First-principles data

r²SCAN gives the (10-10) surface of ZrNbN2 (P63/mmc) a work function Φ of 3.26 eV. r²SCAN predicts that a (111)-oriented RhGa6 surface (C2/c) has a work function Φ of 4.31 eV.